HSE run on LaO3 in Cmcm, #63, (100) surface, film thickness 10.1 Å (remark: doubtful: it includes the strain energy of another functional's geometry) finished: E_surf = 1.26 J m-2
r²SCAN run on KAgF6 in R-3m, #166, (11-20) surface, film thickness 7.7 Å finished: E_surf = 0.10 J m-2
r²SCAN run on CaZnO2 in Pnma, #62, (001) surface, film thickness 16.0 Å finished: E_surf = 1.34 J m-2
SevenNet-l3i5 (machine-learned potential) run on Sc2Zr3Zn2 in R3m, (11-20) surface, 4.8 Å film finished: E_surf = 0.80 J m-2
r²SCAN run on SrOsO3 in C2/m, #12, (001) surface, film thickness 4.1 Å finished: E_surf = 0.94 J m-2
LDA run on PdAu4In in C2/m, #12, (100) surface, film thickness 13.0 Å (remark: doubtful: it includes the strain energy of another functional's geometry) finished: E_surf = 1.63 J m-2
HISS run on RhNbO4 in P2/c, #13, (010) surface, film thickness 17.1 Å (remark: doubtful: it includes the strain energy of another functional's geometry) finished: E_surf = 1.66 J m-2
LDA run on NiCo2Se4 in C2/m, #12, (010) surface, film thickness 5.3 Å (remark: doubtful: it includes the strain energy of another functional's geometry) finished: E_surf = 0.87 J m-2
WC run on V2CoPd in P4/mmm, (110) surface, 5.5 Å film (remark: doubtful: it includes the strain energy of another functional's geometry) finished: E_surf = 2.67 J m-2
PET-OMat-S (machine-learned potential) run on Al2PSb in Pmc2_1, #26, (110) surface, film thickness 10.6 Å finished: E_surf = 0.54 J m-2
GGA-PBEsol run on RbAgH2Br4 in I222, (010) surface, 12.1 Å film (remark: doubtful: the cells may differ in a second way, such as a distortion that only some of them made, so their differences needn't come from the stated change) finished: E_surf = 0.06 J m-2
LDA run on Cs3Ag2Cl3Br2 in I4/mmm, (100) surface, 7.7 Å film (remark: doubtful: it includes the strain energy of another functional's geometry) finished: E_surf = 0.25 J m-2
r2SCAN+SOC run on Ta2WMoC4 in P3m1, #156, (11-20) surface, film thickness 5.9 Å (remark: doubtful: it includes the strain energy of another functional's geometry) finished: E_surf = 3.21 J m-2
GGA-PBEsol run on InGaAs2 in Amm2, (010) surface, 8.2 Å film finished: E_surf = 0.43 J m-2
HSE run on Rh3Pt in P6_3/mmc, #194, (0001) surface, film thickness 6.6 Å (remark: doubtful: it includes the strain energy of another functional's geometry) finished: E_surf = 1.90 J m-2
r2SCAN+SOC run on TiV2WN2 in Imm2, #44, (010) surface, film thickness 6.3 Å (remark: doubtful: it includes the strain energy of another functional's geometry) finished: E_surf = 2.13 J m-2
r2SCAN+SOC run on Nb2PtAl3 in P63/mmc, (10-10) surface, 9.0 Å film (remark: doubtful: it includes the strain energy of another functional's geometry) finished: E_surf = 2.08 J m-2
GGA-PBEsol run on Hf2TaMoSi2 in Pmc2_1, #26, (010) surface, film thickness 16.5 Å finished: E_surf = 2.81 J m-2
r2SCAN+D4 run on InGa4AlSb6 in Cm, #8, (010) surface, film thickness 19.6 Å finished: E_surf = 0.56 J m-2
GGA-PBEsol run on Zr2Pt2Ga in C2/c, #15, (010) surface, film thickness 8.4 Å finished: E_surf = 1.91 J m-2
HSE run on CeRh2Ge2 in I4/mmm, #139, (100) surface, film thickness 4.1 Å (remark: doubtful: it includes the strain energy of another functional's geometry) finished: E_surf = 1.61 J m-2
GGA-PBEsol run on CoRhAs2 in P21/m, (010) surface, 5.3 Å film finished: E_surf = 1.47 J m-2
GGA-PBEsol run on V2Co2Zn in P4/mbm, #127, (100) surface, film thickness 10.1 Å finished: E_surf = 2.87 J m-2
WC run on Ca6ZnAl in I4/mmm, #139, (100) surface, film thickness 10.5 Å (remark: doubtful: it includes the strain energy of another functional's geometry) finished: E_surf = 0.76 J m-2
HSE run on Ta2Mo5 in R-3m, #166, (10-11) surface, film thickness 11.4 Å (remark: doubtful: it includes the strain energy of another functional's geometry) finished: E_surf = 3.58 J m-2
LDA run on MoSiC2 in R3m, #160, (11-20) surface, film thickness 9.3 Å (remark: doubtful: it includes the strain energy of another functional's geometry) finished: E_surf = 2.21 J m-2
MACE-MPA-0 (machine-learned potential) run on IrBiO4 in P2_1/c, #14, (001) surface, film thickness 11.0 Å finished: E_surf = 0.59 J m-2
optB88-vdW run on Ni3In in P6_3/mmc, #194, (0001) surface, film thickness 6.2 Å (remark: doubtful: it includes the strain energy of another functional's geometry) finished: E_surf = 1.73 J m-2
HSE run on ZrPd2In in Fm-3m, #225, (110) surface, film thickness 4.6 Å (remark: doubtful: it includes the strain energy of another functional's geometry) finished: E_surf = 1.38 J m-2
GGA-PBEsol run on Ca3Ag2Zn in P4/mmm, #123, (101) surface, film thickness 3.4 Å finished: E_surf = 0.88 J m-2
GGA-PBEsol run on In2GaAlSe6 in C2/c, (001) surface, 10.5 Å film finished: E_surf = 0.34 J m-2
GGA-PBEsol run on diniobium carbide in P-3m1, #164, (10-10) surface, film thickness 8.1 Å finished: E_surf = 3.36 J m-2